We ran LDA on SbAs₃Se₆ (#26) (remark: doubtful: it includes the strain energy of another functional's geometry) and found that its energy of mixing from Sb2Se3 and As2Se3 in the Pnma structure is 7.608 meV/atom.